First-principles data

| formula | symmetry | system | method | density of states N(E) averaged over approximately E$_F$ ± 0.4 eV [states/eV per atom] |
|---|---|---|---|---|
| La$_2$Au$_4$GaGe$_3$ | C222, #21 | Sn$_\text{Ge}$ (4-fold site), 1 in 9 | EV93 | 0.368 |